Computed values

AlN (P63mc), wurtzite structure, in biaxial tension in (11-20), equal strains in the plane, free along its normal / RPBE / average in-plane true stress at 12% biaxial strain 33.6 GPa / average in-plane true stress at 14% biaxial strain 35.5 GPa / average in-plane true stress at 16% biaxial strain 35.9 GPa / average in-plane true stress at 17% biaxial strain 35.9 GPa / average in-plane true stress at 18% biaxial strain 16.5 GPa
amorphous SiBCN network in which 8% of the atoms are hydrogen (simulation cell Si$_{28}$B$_{24}$N$_{54}$C$_{8}$H$_{10}$), one N2 molecule, energetically preferred site in one glass model, centered 3.06 Å from the nearest atom of the unperturbed network, closest approach N–H at 2.64 Å / r2SCAN on r2SCAN+rVV10 geometries (remark: not checked against measurements; the glass is a bond-switching model; for the intact gas, which may also react with the glass) / insertion energy (from the gas phase, negative when bound) -0.12 eV
H-free amorphous silicon oxycarbide with 9 at.% C (Si$_{42}$C$_{10}$O$_{64}$ model), reaction Si-C + H2 → Si-H + H-C of one molecule with one Si-C bond, at one 1.89 Å bond picked as typical, with the attacked Si bonded to 2 O and 2 C, and the leaving C to 4 Si at angles of 84°, 103° and 112° to the bond, at the transition state / r2SCAN+rVV10 (remark: the glass is a bond-switching model; other bonds change too) / Bader effective charge of the Si being attacked 3.03 e / net Bader charge on the departing C -2.37 e / Bader charge on the attacking H atom of the molecule -0.46 e / Bader charge on the transferred H atom 0.05 e
4H-SiC (P6$_{3}$mc, No. 186), ($\mathrm{N_{C}}$ + $\mathrm{O_{C}}$) complex, 4H polytype, charge 0, spin 1/2, on the hexagonal site of C and the quasi-cubic site of C, about Cs symmetry, nucleus: C with 4 Si at 1.89 to 1.91 Å, 3.4 Å from the atom with the most spin / PBEsol on HSE06 geometries (remark: this charge is never the stable one) / isotropic ¹³C hyperfine coupling constant 16.7 MHz / dipolar ¹³C hyperfine coupling constant T (A∥ = a$_{iso}$ + 2T) 0.34 MHz / Voronoi spin population of the atom 0.004 electrons